Simulation summary

Formula; Symmetry; Case; Method; ¹⁷O principal hyperfine coupling constant (smallest in magnitude) [MHz]; Intermediate-magnitude principal value of the ¹⁷O hyperfine tensor [MHz]; Oxygen-17 hyperfine interaction tensor eigenvalue farthest from zero [MHz]; Core contribution to the ¹⁷O Fermi contact term [MHz]
monoclinic HfO₂; -; titanium dopant on a hafnium site next to a lutetium dopant on a hafnium site, charge +2, spin 3/2, about C1 symmetry, nucleus: O with 2 Hf at 2.12 to 2.23 Å and 1 Lu at 2.29 Å, 5.08 Å from the atom with the most spin; HSE06; 24.1; 24.8; -94.9; 33.9
alpha-Al₂O₃; #167; technetium dopant on an aluminum site, charge 0, spin 1, about C1 symmetry, nucleus: O with 3 Al at 1.83 to 1.98 Å and 1 Tc at 2.00 Å, 2.0 Å from the atom with the most spin; HSE06; -2.21; -5.13; 5.62; 3.30